DFT results

| Compound | Theory | Remark | Harmonic free energy of adsorption at 10 Pa (200 °C) [eV] | Harmonic free energy of adsorption at 10 Pa (300 °C) [eV] | Harmonic free energy of adsorption at 10 Pa (400 °C) [eV] |
|---|---|---|---|---|---|
| Al(N(CH3)2)2Cl on Al-terminated RuAl(100) | r²SCAN+rVV10//rev-vdW-DF2 | the same calculation in rev-vdW-DF2 missed its lab check on binding energies | -1.74 | -1.42 | -1.09 |
| SiI3OH on tetragonal WSi2(112) with Si termination | rev-vdW-DF2 | this method missed its lab check on binding energies | 0.60 | 0.89 | 1.17 |
| CH3CHNCH3 adsorbed on Cu(111) | r²SCAN+rVV10//rev-vdW-DF2 | the same calculation in rev-vdW-DF2 missed its lab check on binding energies | 0.27 | 0.51 | 0.75 |
| Ir(111) with adsorbed Ir(CH2CHCH2)(CO)3 | r²SCAN+rVV10//rev-vdW-DF2 | the same calculation in rev-vdW-DF2 missed its lab check on binding energies; a bond is so stretched that an adsorbate may be little more than its pieces; a ligand is bound by another atom than usual; some starts fell apart, so it may be short-lived | -2.97 | -2.64 | -2.31 |